{"formula": "tetragonal AgErTe2", "sg": "#113", "case": "at p = 1 GPa", "xc": "mBEEF", "total magnetic moment per atom [μB per atom]": 0.74}
{"formula": "defect chalcopyrite manganese selenogallate", "case": "under uniaxial strain of +1% in the [001] direction, other dimensions fixed", "xc": "WC", "total magnetic moment per atom [μB per atom]": 0.71}
{"formula": "monoclinic TiMo2HfO8", "sg": "#10", "xc": "PBEsol", "total magnetic moment per atom [μB per atom]": 0.33}
{"formula": "SiMnSe4", "sg": "C2/m", "xc": "r2SCAN+rVV10", "total magnetic moment per atom [μB per atom]": 0.49}
{"formula": "tetragonal AlCo5", "sg": "#123", "case": "same cell size and shape as Pt5Al", "xc": "HSE06", "total magnetic moment per atom [μB per atom]": 1.71}
{"formula": "tetragonal Ga2CuIr4Mn", "sg": "#123", "xc": "GAM", "total magnetic moment per atom [μB per atom]": 0.00}
{"formula": "rhombohedral Ga3Co4Fe", "sg": "#166", "xc": "MS-B86bl", "total magnetic moment per atom [μB per atom]": 0.73}
{"formula": "vacancy-ordered double perovskite dipotassium hexabromoosmate", "case": "uniaxial strain ε = +1% along [111]", "xc": "HSE06", "total magnetic moment per atom [μB per atom]": 0.22}
{"formula": "B2 FeCo", "case": "uniaxial strain ε = +1.6% along [001]", "xc": "rVV10", "total magnetic moment per atom [μB per atom]": 2.25, "experiment": "unstrained FeCo (Pm-3m): saturation moment per atom = 2.5 μB (0 K)"}
{"formula": "rhombohedral HfCo2NiO6", "sg": "#146", "case": "+2.4% biaxial strain parallel to (0001), zero out-of-plane strain", "xc": "HSE06", "total magnetic moment per atom [μB per atom]": 0.20}
{"formula": "orthorhombic Rh5Cr", "sg": "#65", "xc": "PBEsol", "total magnetic moment per atom [μB per atom]": 0.12}
{"formula": "orthorhombic MnGe4Se5", "sg": "#71", "xc": "r2SCAN", "total magnetic moment per atom [μB per atom]": 0.50}
{"formula": "tetragonal CdPt2Cr", "sg": "#123", "case": "same cell size and shape as CrPt2Ag", "xc": "PBEsol", "total magnetic moment per atom [μB per atom]": 0.00}
{"formula": "tetragonal Fe3CrTa4", "sg": "#139", "case": "I4/mmm site ordering, fraction of unlike pairs = 42%", "xc": "PBEsol", "total magnetic moment per atom [μB per atom]": 0.21}
{"formula": "cubic GaMn2Mo", "sg": "#225", "xc": "r2SCAN", "remark": "doubtful", "total magnetic moment per atom [μB per atom]": 1.36}
{"formula": "orthorhombic Zn4FeMn", "sg": "#71", "case": "+3.38% shear deformation between [100] and [001]", "xc": "HSE06", "total magnetic moment per atom [μB per atom]": 1.07}
{"formula": "NpPd5Al2", "sg": "I4/mmm", "xc": "HSE06", "remark": "not the ground state", "total magnetic moment per atom [μB per atom]": 0.41}
{"formula": "orthorhombic ZrUCsTe5", "sg": "#51", "case": "+1.5% shear deformation between [001] and [010]", "xc": "PBEsol+D3(BJ)-ATM", "remark": "doubtful", "total magnetic moment per atom [μB per atom]": 0.21}
{"formula": "tetragonal AgCo2", "sg": "#139", "xc": "r2SCAN", "remark": "doubtful: it relaxed to a cell whose proportions differ from the given one's by over 8%", "total magnetic moment per atom [μB per atom]": 1.25}
{"formula": "LiCoFeO3", "sg": "C2", "xc": "HSE06", "total magnetic moment per atom [μB per atom]": 0.17}
{"formula": "rhombohedral AlIn2TiO6", "sg": "#146", "case": "-1% (0001) biaxial strain", "xc": "PBEsol", "total magnetic moment per atom [μB per atom]": 0.07}
{"formula": "cubic dinickel orthosilicate (Ni2SiO4)", "sg": "#227", "xc": "PBEsol+SOC", "total magnetic moment per atom [μB per atom]": 0.57}
{"formula": "monoclinic Rh3Ag2Co2", "sg": "#8", "case": "same cell size and shape as Co2Ag2Cu3", "xc": "PBEsol", "total magnetic moment per atom [μB per atom]": 0.59}
{"formula": "Ni", "sg": "Fm-3m", "case": "+0.75% uniaxial strain along [111]", "xc": "r2SCAN+SOC", "total magnetic moment per atom [μB per atom]": 0.72, "experiment": "unstrained Ni (fcc, Fm-3m): saturation moment per atom = 0.6 μB"}
{"formula": "Rb2Li2RhO4", "sg": "C2/m", "xc": "PBEsol", "total magnetic moment per atom [μB per atom]": 0.11}
{"formula": "bcc elemental iron", "sg": "#229", "case": "+2% (110) biaxial strain", "xc": "OFR2", "total magnetic moment per atom [μB per atom]": 2.21, "experiment": "unstrained Fe (Im-3m): saturation moment per atom = 2.22 μB (from saturation magnetisation)"}
{"formula": "CrCu3", "sg": "Pmmn", "xc": "PBEsol", "total magnetic moment per atom [μB per atom]": 0.00}
{"formula": "orthorhombic Co3Fe3Mn", "sg": "#42", "xc": "HSE06", "total magnetic moment per atom [μB per atom]": 2.59}
{"formula": "monoclinic Cu2USr2S5", "sg": "#12", "case": "under uniaxial strain of +3% in the [001] direction, other dimensions fixed", "xc": "PBEsol", "total magnetic moment per atom [μB per atom]": 0.20}
{"formula": "tetragonal Pt6IrFe", "sg": "#139", "case": "+2% (001) biaxial strain", "xc": "PBEsol", "total magnetic moment per atom [μB per atom]": 0.55}
{"formula": "tetragonal VZr3CN3", "sg": "#123", "xc": "LDA", "remark": "not the ground state", "total magnetic moment per atom [μB per atom]": 0.12}
{"formula": "triclinic C10H12Br2CuN4O2", "sg": "#2", "case": "at p = 1 GPa", "xc": "r2SCAN+D3(BJ)-ATM", "total magnetic moment per atom [μB per atom]": 0.03}